Calculated properties

Within DFT (r2SCAN), the (10-10) Ti₂PtAl₃ surface (P6₃/mmc) (d_slab = 13.4 Å) (remark: doubtful: it includes the strain energy of another functional's geometry) is found to have a surface energy γ of 1.7 J/m^2.
Within DFT (r2SCAN), the (100) LaInO surface (P4/nmm) (d_slab = 6.1 Å) is found to have a surface energy γ of 0.8 J/m^2.
Within r2SCAN+rVV10, the (100) Ni₇GaAs₂ surface (I4/mmm) (d_slab = 5.4 Å) (remark: doubtful: the cells may differ in a second way, such as a distortion that only some of them made, so their differences needn't come from the stated change) is found to have a surface energy γ of 2.0 J/m^2.
Within DFT-LDA, the (010) Ba₆PtAs₂ surface (C2/m) (d_slab = 9.2 Å) (remark: doubtful: it includes the strain energy of another functional's geometry) is found to have a surface energy γ of 0.5 J/m^2.
Within DFT (PBEsol), the (110) surface of Zr3Te (P4/mmm) (5.2 Å film) is found to have a surface energy γ of 1.3 J/m^2.
The (110) surface of Fe4PtPd2Ni3 (P4mm) (5.5 Å film) was studied in hybrid DFT (HSE06) (remark: doubtful: it includes the strain energy of another functional's geometry), where its surface energy γ equals 1.8 J/m^2.
The (0001) surface of MgCoO3 (R-3) (13.5 Å film) was studied in r2SCAN+rVV10 (remark: doubtful: it includes the strain energy of another functional's geometry), where its surface energy γ equals 1.3 J/m^2.
the (010) Ga₂AlNAs₂ surface (Cm) (d_slab = 3.7 Å) was studied in vdW-DF (remark: doubtful: it includes the strain energy of another functional's geometry), where its surface energy γ equals 0.4 J/m^2.
the (10-10) Mg₂FeGa₃ surface (P6₃/mmc) (d_slab = 13.5 Å) was studied in HSE03 (remark: doubtful: it includes the strain energy of another functional's geometry), where its surface energy γ equals 0.6 J/m^2.
the (001) LaBi₂Sb₂ surface (Cmcm) (d_slab = 9.5 Å) was studied in hybrid DFT (HSE06) (remark: doubtful: it includes the strain energy of another functional's geometry), where its surface energy γ equals 0.3 J/m^2.
Within r2SCAN+D3(BJ), the (100) surface of ScBiO3 (Pnma) (5.8 Å film) is found to have a surface energy γ of 1.1 J/m^2.
Within HISS, the (110) Zr₄CrZn₃ surface (P4/mmm) (d_slab = 9.3 Å) (remark: doubtful: it includes the strain energy of another functional's geometry) is found to have a surface energy γ of 1.3 J/m^2.
the (11-20) Ag₂Cu₅ surface (R-3m) (d_slab = 5.3 Å) was studied in DFT-LDA (remark: doubtful: it includes the strain energy of another functional's geometry), where its surface energy γ equals 1.6 J/m^2.
Within hybrid DFT (HSE06), the (001) SrMg₂Pt surface (Cmcm) (d_slab = 16.2 Å) (remark: doubtful: it includes the strain energy of another functional's geometry) is found to have a surface energy γ of 0.7 J/m^2.
Within PBEsol+SOC, the (100) LaMnRuP₂ surface (I-4m2) (d_slab = 4.0 Å) is found to have a surface energy γ of 1.9 J/m^2.
Within rev-vdW-DF2, the (001) surface of Au5Ag6Cu (Immm) (18.1 Å film) (remark: doubtful: it includes the strain energy of another functional's geometry) is found to have a surface energy γ of 1.2 J/m^2.
the (11-20) Rb₂RhF₆ surface (P-3m1) (d_slab = 5.9 Å) was studied in WC (remark: doubtful: it includes the strain energy of another functional's geometry), where its surface energy γ equals 0.3 J/m^2.
Within DFT (PBEsol), the (11-20) SrIrNiZn surface (R3m) (d_slab = 4.2 Å) is found to have a surface energy γ of 1.4 J/m^2.
Within BEEF-vdW, the (110) surface of Ta2NbRu2Cu (P4mm) (8.5 Å film) (remark: doubtful: it includes the strain energy of another functional's geometry) is found to have a surface energy γ of 2.2 J/m^2.
the (100) Sc₅Fe surface (C2/m) (d_slab = 20.4 Å) was studied in hybrid DFT (HSE06) (remark: doubtful: it includes the strain energy of another functional's geometry), where its surface energy γ equals 1.1 J/m^2.
Within DFT (PBEsol), the (100) Sc₄TiN₄ surface (I4/m) (d_slab = 10.4 Å) is found to have a surface energy γ of 2.0 J/m^2.
Within MACE-MPA-0 (machine-learned potential), the (11-20) surface of VS (P-6m2) (9.3 Å film) is found to have a surface energy γ of 0.9 J/m^2.
Within PET-MAD-S 1.6 (machine-learned potential), the (100) surface of D023 MgAg3 (I4/mmm) (4.1 Å film) is found to have a surface energy γ of 1.0 J/m^2.
the (100) TaWAu surface (P4/nmm) (d_slab = 6.6 Å) was studied in DFT (PBEsol), where its surface energy γ equals 2.7 J/m^2.
the (11-20) BaNiCu₂ surface (R-3m) (d_slab = 6.2 Å) was studied in r2SCAN+rVV10, where its surface energy γ equals 1.2 J/m^2.
Within TM, the (110) YIrGe surface (Pnma) (d_slab = 7.2 Å) (remark: doubtful: it includes the strain energy of another functional's geometry) is found to have a surface energy γ of 2.1 J/m^2.
the (11-20) La₂GaTe surface (R-3m) (d_slab = 8.6 Å) was studied in DFT (r2SCAN), where its surface energy γ equals 0.9 J/m^2.
Within HISS, the (010) surface of SrYCuS3 (P21/m) (7.7 Å film) (remark: doubtful: it includes the strain energy of another functional's geometry) is found to have a surface energy γ of 0.9 J/m^2.
the (11-20) RbK₂Bi surface (P-6m2) (d_slab = 15.4 Å) was studied in DFT (r2SCAN), where its surface energy γ equals 0.3 J/m^2.
the (010) TiCu₂ surface (Cmcm) (d_slab = 6.8 Å) was studied in hybrid DFT (HSE06) (remark: doubtful: it includes the strain energy of another functional's geometry), where its surface energy γ equals 1.8 J/m^2.
Within DFT (r2SCAN), the (100) Pd₅Ni₂ surface (I4/mmm) (d_slab = 6.7 Å) (remark: doubtful: it includes the strain energy of another functional's geometry) is found to have a surface energy γ of 1.8 J/m^2.
Within BLYP, the (001) CaCo₄Sn₆ surface (I-42m) (d_slab = 13.9 Å) (remark: doubtful: it includes the strain energy of another functional's geometry) is found to have a surface energy γ of 0.4 J/m^2.